Computed values

## fluorinated (0001) face of wurtzite-structure ZnO bearing 5.6 fluorine bridges per square nanometer, plus 2 fluorine atoms in place of each of 5.5 oxygen atoms per square nanometer, removal of one surface atom as ZnF2(g), 1.08 nm² cell
HSE06//r²SCAN+rVV10 results
remark: not checked against measurements; an upper bound; the polar slab has an unscreened field
removal energy (at the easiest site found, with any ligands taken from the surface): 3.10 eV

## initially bare Al(100), after adsorbing 25.1 O per nm², removal of one surface atom as Al(g), 1.27 nm² cell
r²SCAN+rVV10 results
remark: not checked against measurements; a rebuilt layer, which a real surface needn't reach; an upper bound
removal energy (at the easiest site found, with any ligands taken from the surface): 4.79 eV